Calculated properties

Formula, Symmetry, Case, Method, Remark, Result
clean Mo(110) surface, -, "O atom (bonded to C and Hf, and to Mo of the surface; one of 3 alike) of intact adsorbed Hf(OtBu)4, surface coverage 0.65 nm⁻²", PBEsol ΔSCF on r²SCAN+rVV10 geometries, not checked against measurements, "core-level O 1s binding-energy shift (relative to O bonded to C and Hf in gaseous Hf(OtBu)4, after adding the adsorbate-free surface's work function) -0.20 eV"
monoclinic hafnium oxide, P21/c, "Ba(Hf)–Sr(Hf) center, charge -2, on the O site with 3 Hf at 2.04 to 2.14 Å, atom: O with 1 O at 1.48 Å, 1 Hf at 2.09 Å, 1 Ba at 2.62 Å and 1 Sr at 2.88 Å, part of the defect", r²SCAN ΔSCF, such values missed their lab check, O 1s core-level binding energy shift relative to the average over O sites in the perfect crystal 1.89 eV; initial-state term of ΔEB(O 1s) (reference: mean over O sites in the perfect lattice) 1.91 eV; final-state relaxation contribution to the O 1s BE shift from the perfect-lattice O site average -0.02 eV
adsorbate-free hexagonal La2O3(0001), -, "O atom (bonded to C, and to 2 La of the surface) of intact adsorbed HCOOH, surface coverage 0.83 nm⁻²", r²SCAN ΔSCF on r²SCAN+rVV10 geometries, "its lab check passed, but had no case like this; the substrate's O line converged slowly; at best metastable, as a reacted form is lower; a bond of the surface opens; a little less sure, as it converged slowly", O 1s relative binding energy (substrate line set to zero) 2.02 eV; final-state (screening) contribution to the O 1s binding energy shift from the substrate line 1.25 eV
amorphous oxide of Ga and Zn in the atomic ratio 5:1, -, "O atom (neighbours Ga at 1.83 Å (which has 4 O), Ga at 1.92 Å (5 O), Ga at 2.05 Å (5 O)), defect-free quenched configuration #6", r²SCAN ΔSCF, not checked against measurements; a learned potential made the glass, O 1s core-level shift (CLS) from the mean O binding energy in the pristine film -0.11 eV
amorphous oxide of In and Zn in the atomic ratio 1:2, -, "O atom (neighbours Zn at 1.99 Å (which has 5 O), Zn at 2.05 Å (4 O), In at 2.06 Å (4 O), Zn at 2.07 Å (5 O); 2.98 Å from the defect) at an O vacancy holding one H (charge +1; as H on metal; the missing O was bonded to 2 In and 2 Zn; nearest metals Zn at 1.9 Å, In at 2.3 Å, Zn at 2.6 Å, In at 2.7 Å and Zn at 3.1 Å)", HSE06 ΔSCF on r²SCAN geometries, "not checked against measurements; a learned potential made the glass; without the cell's charged background, about 0.2 eV higher per unit of positive charge", O 1s core-level shift (CLS) from the mean O binding energy in the pristine film 0.15 eV
β-Si3N4(0001) with 6.0 Si-H and 6.0 NH per nm², -, "O atom (in HO2; bonded to H and O; donating an H bond to N) of reacted O2 (turned into HO2 (with H from the slab, on Si)), coverage 0.67 per nm²", PBEsol ΔSCF on r²SCAN+rVV10 geometries, "not checked against measurements; other products may be lower; less sure, as electrons probably drifted into a level that the hole pulls down", shift in O 1s core ionisation energy relative to oxygen attached to 2 H in H2O gas -2.49 eV
amorphous oxide of Ga and Zn in the atomic ratio 1:5, -, "O atom (neighbours Zn at 1.92 Å (which has 4 O), Zn at 1.96 Å (4 O), Zn at 2.04 Å (5 O), Zn at 2.07 Å (4 O)), defect-free quenched configuration #3", r²SCAN ΔSCF, not checked against measurements; a learned potential made the glass, O 1s core-level shift (CLS) from the mean O binding energy in the pristine film -0.14 eV
amorphous HfO2 on single-layer WSe2, -, O atom (bonded to 1 H at 0.96 Å and 2 Hf at 2.07 to 2.19 Å; 2.6 Å from the defect's centre; 1.6 Å into the amorphous HfO2 from the interface) at interstitial H (charge -1; 1.2 Å into the amorphous HfO2 from the interface) in a stack, HSE06 ΔSCF on HSE06+D3(BJ) geometries, atoms' shifts narrowly missed their lab check; one small model of the interface, O 1s chemical shift from the average binding energy in the bulk-like region of the amorphous HfO2 in the absence of the defect 0.95 eV
amorphous InGaZnO4 capped with amorphous SiO2, -, O atom (bonded to 1 H at 1.03 Å and 2 Si at 1.72 to 1.74 Å; bonded to the added H; 3.4 Å into the amorphous SiO2 from the interface) at interstitial H (charge +1; 4.1 Å into the amorphous SiO2 from the interface) in a stack, r²SCAN ΔSCF on HSE06 geometries, atoms' shifts narrowly missed their lab check; one small model of the interface; includes this model's interface dipole, O 1s chemical shift from the average binding energy in the bulk-like region of the amorphous InGaZnO4 in the absence of the defect 4.65 eV
SiO2/GaN system (polar GaN orientations), -, O atom (bonded to 2 Si at 1.59 to 1.60 Å with an angle of 154°; 4.3 Å from the defect's centre; 1.4 Å into the amorphous SiO2 from the interface at the N face (000-1) of GaN) at an O vacancy (charge 0; 1.3 Å into the amorphous SiO2 from the interface at the N face (000-1) of GaN) in a stack, HSE06 ΔSCF, atoms' shifts narrowly missed their lab check; one small model of the interface, O 1s CLS vs. the same atom with the defect absent 0.02 eV
monoclinic HfO2(001) on amorphous SiO2, -, O atom (bonded to 2 Hf at 1.90 to 1.94 Å with an angle of 137°; 2.7 Å from the defect's centre; 0.9 Å into the monoclinic HfO2 from the interface) at an O vacancy (charge 0; 3.5 Å into the monoclinic HfO2 from the interface) in a stack, r²SCAN ΔSCF on HSE06 geometries, atoms' shifts narrowly missed their lab check; one small model of the interface, O 1s CLS vs. the average BE in the defect-free m-HfO2 interior -0.47 eV
amorphous In-Ga oxide (In:Ga = 3:1), -, "O atom (neighbours Ga at 1.91 Å (which has 4 O), In at 2.21 Å (6 O), In at 2.21 Å (5 O), In at 2.25 Å (5 O)), defect-free, quenched sample 8", r²SCAN ΔSCF, not checked against measurements; a learned potential made the glass, O 1s core-level shift (CLS) from the mean O binding energy in the pristine film 0.59 eV
amorphous In-Zn oxide (In:Zn = 1:5), -, "O atom (neighbours Zn at 1.93 Å (which has 4 O), Zn at 2.04 Å (4 O), Zn at 2.07 Å (4 O), In at 2.18 Å (5 O)), defect-free, quenched sample 3", r²SCAN ΔSCF, not checked against measurements; a learned potential made the glass, O 1s core-level shift (CLS) from the mean O binding energy in the pristine film -0.41 eV
amorphous InGaZnO4 capped with amorphous HfO2, -, O atom (bonded to 1 H at 0.98 Å and 2 Hf at 2.09 to 2.31 Å; bonded to the added H; 4.1 Å into the amorphous HfO2 from the interface) at an O vacancy with added 2 H (charge +4; 5.3 Å into the amorphous HfO2 from the interface) in a stack, PBEsol ΔSCF on HSE06 geometries, atoms' shifts narrowly missed their lab check; one small model of the interface; includes a wider rearrangement of the stack; the passivant doesn't stay bonded at the defect, "O 1s CLS vs. the same atom with the defect absent 2.05 eV; O 1s binding-energy shift excluding final-state screening, vs. the same atom with no defect 1.38 eV; O 1s chemical shift due to final-state effects, relative to the same atom in the defect-free system 0.67 eV"
monoclinic HfO2(001) between Ti3AlC(001) electrodes, -, O atom (bonded to 1 Al at 1.86 Å and 2 Hf at 2.03 to 2.08 Å; 3.1 Å from the defect's centre; 2.0 Å into the monoclinic HfO2(001) from the electrode's outer plane) at Si on Ti's site (in the electrode's outer plane) in a stack, LAK ΔSCF on r²SCAN geometries, atoms' shifts narrowly missed their lab check; one small model of the interface; atoms move off their sites; the stack's own moments are left out, O 1s CLS vs. the same atom with the defect absent 0.10 eV
"F/Si(100)-(2×1) (1 ML, one F per dimer atom)", -, "O atom (in CH2O2; bonded to H and C) of reacted HCOOH (inserted into a surface Si-Si bond), surface coverage 0.85 nm⁻²", r²SCAN ΔSCF on r²SCAN+rVV10 geometries, not checked against measurements; other products may be lower, "O 1s BE shift (ref. O bound to H and C in HCOOH gas) -1.42 eV; ΔEIS(O 1s) relative to O bonded to H and C in gaseous HCOOH 0.83 eV; final-state term of the O 1s core-level binding energy shift relative to the free HCOOH molecule, O bonded to H and C -2.25 eV"
amorphous In-Ga oxide (In:Ga = 1:2), -, "O atom (neighbours Ga at 1.89 Å (which has 4 O), Ga at 1.91 Å (4 O), Ga at 1.92 Å (4 O); 1.83 Å from the defect) at an O vacancy holding one H (charge +1; as H on metal; the missing O was bonded to 1 In and 3 Ga; nearest metals Ga at 1.9 Å, Ga at 1.9 Å, Ga at 2.2 Å, In at 2.3 Å and Ga at 3.4 Å)", LAK ΔSCF on r²SCAN geometries, "not checked against measurements; a learned potential made the glass; without the cell's charged background, about 0.2 eV higher per unit of positive charge", O 1s core-level shift (CLS) from the mean O binding energy in the pristine film 1.08 eV
α-cristobalite SiO2 (101) with silanol number αOH = 4.9 nm⁻² (single silanols), -, "O atom (in GeH3O3; bonded to H and O; accepting an H bond from O, donating an H bond to O) of the adsorbed product of the step O-GeH3* + O3 → O-GeH2(OOOH)* (earlier: Ge2H6 binds at O-H and loses GeH3 as GeH4; GeH3 = germyl), surface coverage 0.61 nm⁻²", PBEsol ΔSCF on r²SCAN+rVV10 geometries, not checked against measurements; the product may have lower forms, O 1s binding energy minus that of O bonded to O in gaseous O3 -2.33 eV
a-InGaZnO (In:Ga:Zn = 5:1:3), -, O atom (of those within 4 Å) whose 1s level changes most at an O vacancy holding one H (charge -1; with two electrons trapped on metals), r²SCAN ΔSCF, "not checked against measurements; a learned potential made the glass; without the cell's charged background, about 0.2 eV higher per unit of positive charge; most sites may ionize in a larger cell; most sites are probably less stable than at charge +1", "O 1s ⟨ΔEb⟩ over 18 sites (zero at the mean O binding energy of the film without defects) -0.52 eV; ΔBE(O 1s) relative to the O mean in the defect-free film (min of 18 sites) -1.43 eV; maximum ΔEB(O 1s) over 18 sites, referenced to the mean for O in the defect-free film 0.23 eV; O 1s XPS binding energy shift from the oxygen average of the defect-free film, mean of the 4 sites coordinated to 2 In and 2 Zn -0.29 eV; mean O 1s core-level binding-energy shift over the 3 sites bonded to 1 In, 1 Ga and 1 Zn (relative to the O mean in the defect-free film) -0.53 eV"
amorphous In-Zn oxide (In:Zn = 5:1), -, "O atom (of a hydroxyl; neighbours Zn at 1.97 Å (which has 3 O), In at 2.13 Å (6 O), In at 2.36 Å (6 O); H at 1.048 Å; 1.05 Å from the defect) at interstitial H (charge -1; as a hydroxyl; nearest metals Zn at 2.4 Å, In at 2.6 Å, In at 2.6 Å, In at 2.7 Å and In at 2.9 Å)", HSE06 ΔSCF on r²SCAN geometries, "a learned potential made the glass; metals trap two of the electrons, and in HSE06 such forms are almost never as stable as charge +1; includes a lasting rearrangement of the glass; without the cell's charged background, about 0.2 eV higher per unit of positive charge", O 1s core-level shift (CLS) from the mean O binding energy in the pristine film 0.39 eV
"hydroxylated anatase TiO2(001), with 4.7 terminal OH per nm²", -, "O atom (bonded to Mo) of intact adsorbed MoOCl4, coverage 0.78 per nm²", PBEsol ΔSCF on r²SCAN+rVV10 geometries, "not checked against measurements; the real surface's full reconstruction is left out; less sure, as electrons probably drifted into a level that the hole pulls down", O 1s XPS chemical shift referenced to the O atom bonded to Mo in the free MoOCl4 molecule -1.66 eV
bare bixbyite In2O3(111), -, "O atom (bonded to H and C, and to In of the surface; donating an H bond to O) of intact adsorbed MeOH, coverage 0.56 per nm²", PBEsol ΔSCF on r²SCAN+rVV10 geometries, not checked against measurements, O 1s core-electron binding energy shift (ΔCEBE) relative to O bonded to H and C in an isolated methanol molecule -0.92 eV
bare Cu(111), -, "O atom (bonded to C; one of 3 alike) of intact adsorbed tricarbonyl(1,3-cyclohexadiene)ruthenium, coverage 1.14 per nm²", RPBE ΔSCF on r²SCAN+rVV10 geometries, "not checked against measurements; partly dissociated, with a bond stretched by over 18%; at best metastable, as a reacted form is lower", "core-level O 1s binding-energy shift (relative to O bonded to C in gaseous Ru(chd)(CO)3, after adding the adsorbate-free surface's work function) -2.50 eV"
bare amorphous Al2O3, -, "O atom (bonded to C, and to Al of the surface) of intact adsorbed acetic acid, coverage 0.90 per nm²", PBEsol ΔSCF on r²SCAN+rVV10 geometries, "not checked against measurements; one small patch, and a learned potential made the glass; at best metastable, as a reacted form is lower", O 1s XPS chemical shift referenced to the O atom bonded to C in the free AcOH molecule 1.10 eV
amorphous InGaZn4O7 capped with amorphous Al2O3, -, added O atom (bonded to 2 Al at 1.80 to 1.86 Å and 1 Ga at 2.02 Å; 0.6 Å into the amorphous Al2O3 from the interface) at interstitial O (charge -2; 0.6 Å into the amorphous Al2O3 from the interface) in a stack, r²SCAN ΔSCF on HSE06 geometries, atoms' shifts narrowly missed their lab check; one small model of the interface; includes a wider rearrangement of the stack, O 1s chemical shift from the average binding energy in the bulk-like region of the amorphous Al2O3 in the absence of the defect -1.64 eV
amorphous In-Zn oxide (In:Zn = 2:1), -, "O atom (of a hydroxyl; neighbours Zn at 2.12 Å (which has 4 O), In at 2.17 Å (6 O), In at 2.30 Å (6 O); H at 0.979 Å; 0.98 Å from the defect) at interstitial H (charge -1; as a hydroxyl; nearest metals Zn at 2.5 Å, In at 2.5 Å, Zn at 2.5 Å, In at 2.9 Å and Zn at 3.1 Å)", r²SCAN ΔSCF, "a learned potential made the glass; it may ionize in a larger cell; metals trap two of the electrons, and in HSE06 such forms are almost never as stable as charge +1; without the cell's charged background, about 0.2 eV higher per unit of positive charge", O 1s core-level shift (CLS) from the mean O binding energy in the pristine film 1.34 eV
amorphous oxide of Ga and Zn in the atomic ratio 1:2, -, "O atom (neighbours Ga at 1.84 Å (which has 4 O), Zn at 1.89 Å (4 O), Zn at 1.92 Å (4 O); H at 2.26 Å; 2.26 Å from the defect) at interstitial H (charge -1; as H on metal; nearest metals Ga at 1.5 Å, Ga at 2.6 Å, Zn at 2.9 Å, Zn at 3.0 Å and Ga at 3.1 Å)", LAK ΔSCF on r²SCAN geometries, "not checked against measurements; a learned potential made the glass; usually not the lowest form at this charge; includes a lasting rearrangement of the glass; without the cell's charged background, about 0.2 eV higher per unit of positive charge", O 1s core-level shift (CLS) from the mean O binding energy in the pristine film -0.45 eV
Ga2O3 in the amorphous state, -, "O atom (neighbours Ga at 1.91 Å (which has 4 O), Ga at 1.93 Å (5 O), Ga at 2.24 Å (5 O), Ga at 2.27 Å (5 O); 1.55 Å from the defect) at an O vacancy (charge +2; the missing O was bonded to 3 Ga; nearest metals Ga at 1.7 Å, Ga at 2.0 Å, Ga at 2.8 Å, Ga at 3.3 Å and Ga at 3.3 Å)", LAK ΔSCF on r²SCAN geometries, "not checked against measurements; a learned potential made the glass; includes a lasting rearrangement of the glass; without the cell's charged background, about 0.2 eV higher per unit of positive charge", O 1s core-level shift (CLS) from the mean O binding energy in the pristine film 0.11 eV
SiO2 on 4H-SiC(11-20), -, O atom (bonded to 3 Si at 1.84 to 1.86 Å; 0.3 Å from the defect's centre; 2.5 Å into the 4H-SiC from the interface) at a C vacancy (charge +2; 2.2 Å into the 4H-SiC from the interface) in a stack, PBEsol ΔSCF on HSE06 geometries, atoms' shifts narrowly missed their lab check; one small model of the interface; atoms move off their sites, "O 1s CLS vs. the same atom with the defect absent 2.13 eV; O 1s binding-energy shift excluding final-state screening, vs. the same atom with no defect 3.09 eV; O 1s chemical shift due to final-state effects, relative to the same atom in the defect-free system -0.96 eV"
a-InGaZnO (In:Ga:Zn = 3:1:2), -, "O atom (neighbours Ga at 1.88 Å (which has 5 O), Zn at 2.07 Å (5 O), In at 2.08 Å (5 O), Zn at 2.27 Å (5 O); 3.16 Å from the defect) at an O vacancy (charge +2; the missing O was bonded to 3 In; nearest metals In at 2.5 Å, In at 2.6 Å, In at 3.0 Å, Zn at 3.2 Å and Zn at 3.4 Å)", LAK ΔSCF on r²SCAN geometries, "not checked against measurements; a learned potential made the glass; without the cell's charged background, about 0.2 eV higher per unit of positive charge", O 1s core-level shift (CLS) from the mean O binding energy in the pristine film 0.07 eV
"a-InGaZnO4 (low density, 4.75 g/cc)", -, hydroxyl's O at interstitial H (charge -1; with two electrons trapped on metals), HSE06 ΔSCF on r²SCAN geometries, "a learned potential made the glass; without the cell's charged background, about 0.2 eV higher per unit of positive charge; some sites may ionize in a larger cell; some sites aren't minima in HSE06; some sites include a lasting rearrangement of the glass; most sites are probably less stable than at charge +1", "O 1s XPS binding energy shift from the oxygen average of the defect-free film, mean of the 7 sites coordinated to 1 In and 1 Zn 0.60 eV; O 1s XPS binding energy shift from the oxygen average of the defect-free film, mean of the 4 sites coordinated to 1 In and 2 Zn 1.56 eV"
a-InGaZnO (In:Ga:Zn = 1:4:1), -, "O atom (of a hydroxyl; neighbours Ga at 1.88 Å (which has 4 O), In at 2.10 Å (6 O); H at 0.974 Å; 0.97 Å from the defect) at interstitial H (charge -1; as a hydroxyl; nearest metals Ga at 2.5 Å, Ga at 2.6 Å, In at 2.8 Å, Ga at 2.8 Å and Ga at 3.6 Å)", r²SCAN ΔSCF, "a learned potential made the glass; metals trap two of the electrons, and in HSE06 such forms are almost never as stable as charge +1; without the cell's charged background, about 0.2 eV higher per unit of positive charge", O 1s core-level shift (CLS) from the mean O binding energy in the pristine film 1.01 eV